## Ba1 O6 Sr1 Te1 Zn1 (space group F-43m)
PBEsol+U results
remark: doubtful
static relative permittivity: 22.3

## Al3 B1 N4 (space group P-43m)
PBE results
static relative permittivity: 9.9

## aluminum gallium nitride (AlGaN2) (space group P4/mmm)
PBEsol results
static relative permittivity: 30.5

## O8 Si1 Sn1 Zn4 (space group F-43m)
r2SCAN+D3(BJ)-ATM results
static relative permittivity: 14.0

## indium aluminum gallium nitride (InAlGa4N6) (space group Cm)
PBEsol results
static relative permittivity: 10.7

## Ba4TeSe3 (space group Pm-3m)
PBEsol results
static relative permittivity: 15.0

## Be4 S3 Se1 (space group P-43m)
PBE results
static relative permittivity: 7.5

## tin lead iodide (Sn3PbI8) (space group P-3m1)
PBE+D3(BJ) results
static relative permittivity: 20.8

## barium zinc tungsten oxide (Ba2ZnWO6) (space group Fm-3m)
PBEsol results
static relative permittivity: 30.7
experimental value: static permittivity 29.1 (ceramic, at 6.8 GHz, sintered at 1330 C)

## ilmenite CdSnO3 (space group R-3)
PBEsol results
remark: doubtful
static relative permittivity: 12.5

## As1 Mg1 P1 Si1 (space group I212121)
PBEsol results
remark: doubtful
static relative permittivity: 12.0

## strontium magnesium molybdenum oxide (Sr2MgMoO6) (space group I4/m)
PBEsol results
static relative permittivity: 24.2

## Mg4 Se3 Te1 (space group P-43m)
PBE results
static relative permittivity: 7.5

## Li9 N2 P1 (space group R-3m)
PBEsol results
static relative permittivity: 13.0

## c-BP
r2SCAN results
static relative permittivity: 8.8
experimental value: static permittivity 11 (zincblende, 300 K)

## cadmium mercury zinc sulfide (CdHgZn2S4) (space group Cm)
PBEsol results
remark: doubtful
static relative permittivity: 11.3